{"formula": "PbSWO6", "sg": "P3, no. 143", "xc": "r2SCAN", "remark": "without LO-TO splitting", "highest Γ-point phonon frequency [cm⁻¹]": 1005}